With r²SCAN+rVV10, we obtain for a substrate-free ZrO2 film 6 cation layers thick, cut parallel to the (100) plane of the antipolar Pbca crystal (planes indexed in a 10.1 Å × 5.3 Å × 5.1 Å cell, peroxide-type O adatom coverage of 1 per 27 Å² cell on each face) (remark: not checked against measurements; the k-mesh can miss a band edge) an ionisation energy (mean of both faces) of 7.16 eV, an electron affinity (mean of both faces) of 3.44 eV and a calculated band gap (counting any surface states) of 3.72 eV.